First-principles data

With Meep, on r²SCAN with the gap of HSE06, we obtain for monoclinic ScAl3N4 [Cm, #8] an efficiency of one zone of a flat lens at a wavelength of 365 nm of 75.8 %.